Compound, Symmetry, System, Theory, Remark, Result
Bi3O4Br, #123, "Ge incorporated on the Bi sublattice (GeBi) (8-fold site), 1 in 12", r2SCAN meta-GGA, -, unit-cell edge length a 3.938 Å; unit cell dimension c 9.464 Å; avg. dopant–NN distance (8 neighbors) 2.579 Å; relative variation of the volume per atom 0.704 %
RhPdNiAl, #216, "Zn incorporated on the Ni sublattice (ZnNi), 1 in 8", r2SCAN meta-GGA, -, "near-Fermi-level density of states (DOS, window half-width ≈ 0.4 eV) 0.615 states/eV per atom; spin polarization P close to the Fermi level -60.81 %; maximum site-projected spin moment 0.905 μB"
HfNiAuAl, #164, "neutral Hf vacancy defect (VHf), 32-atom cell, from the pure elements", HSE06 hybrid DFT, doubtful: it includes the strain energy of another functional's geometry, E_f 3.51 eV
Ca3Ag2Zn, #12, "Li incorporated on the Ag sublattice (LiAg), 1 in 8", rev-vdW-DF2, -, "near-Fermi-level density of states (DOS, window half-width ≈ 0.4 eV) 0.708 states/eV per atom"
PdAg4Zn5, #123, "(101) facet, 12.1 Å film", HSE06 hybrid DFT, -, calculated electronic band gap 0.00 eV
Sr5CaSeTe5, #8, -, r2SCAN meta-GGA, doubtful, average electron effective mass 0.37 m_e
Pb2SSe, #141, "(110) facet, 8.5 Å film", optB88-vdW, doubtful: it includes the strain energy of another functional's geometry, surface energy per unit area 0.50 J/m2
AgAuAl2O4, P-6m2, "(11-20) surface, 7.2 Å film", vdW-DF-C09, -, E_vac − E_VBM 4.66 eV